Computed values

Q: What does GGA-PBE give for rhombohedral Si7Ge (R3, rhombohedral)?
A: The formation energy per atom is 0.17 eV per atom.

Task: estimate the HSE06@PBE result for a (10-10)-oriented surface of hexagonal GaN (11.2 Å thin film).
Answer: valence band maximum below the vacuum level 6.52 eV
Experiment gives GaN (P63mc) an ionisation energy of 7.5 eV (p-type; sum of electron affinity and band gap).

Task: estimate the GGA-PBE result for the (010) surface of TiPdSi2 (Pmc21) (14.3 Å film).
Answer: DOS within ~0.2 eV of EF 0.588 states/eV per atom

Task: estimate the GGA-PBE result for Sn substituting for Bi in BiAl3O6 (R3) (1 in 4).
Answer: substitutional energy 0.04 eV

Q: What does GGA-PBE give for monoclinic ZrTi3O8 (zirconium titanium oxide) (Pm, monoclinic)?
A: The lattice parameter a is 6.094 angstrom, the lattice constant b is 3.836 angstrom and the lattice constant c is 9.235 angstrom.

Task: estimate the r2SCAN meta-GGA result for a neutral Zr vacancy in HfZr2TiO8 (I-42m) (24-atom cell, from the pure elements) (remark: doubtful: it includes the strain energy of another functional's geometry).
Answer: formation enthalpy 16.11 eV

Task: estimate the GGA-PBEsol result for a neutral S vacancy (next to 1 Hg and 3 Zn) in HgZnS2 (P63mc) (32-atom cell, from the pure elements).
Answer: formation enthalpy 2.22 eV

Q: What does MACE-MPA-0 (machine-learned potential) give for a neutral vacant aluminum site in rhombohedral intermetallic Al3In (R-3m, rhombohedral) ((111) biaxial strain ε = -1.5%, 36-atom cell, In-rich limit)?
A: The formation enthalpy is 0.29 eV.

Q: What does r2SCAN meta-GGA give for a (10-10)-oriented surface of alpha-Zr (P6_3/mmc, hexagonal) (13.8 Å thin film) (remark: doubtful: it includes the strain energy of another functional's geometry)?
A: The surface energy γ is 1.80 J/m^2.
Measurements on Zr (α (hcp), P63/mmc) find a mean surface energy of 1.9 J/m².

Task: estimate the PBE+D3(BJ) result for In substituting for W in NbWS3Te (P3m1) (1 in 4).
Answer: DOS within ~0.4 eV of EF 0.614 states/eV per atom

Q: What does PET-OMAD-S+D3(BJ) (machine-learned potential) give for hexagonal Al2SeS (P6_3mc, hexagonal) (remark: without LO-TO splitting)?
A: The ω_max(Γ) is 480 cm⁻¹.

Q: What does r2SCAN meta-GGA give for a neutral vacant zinc site in rhombohedral Mg4ZnO5 (magnesium zinc oxide) (R-3m, rhombohedral) (40-atom simulation cell)?
A: The calculated energy separation between the highest filled and lowest empty states is 0.000 eV.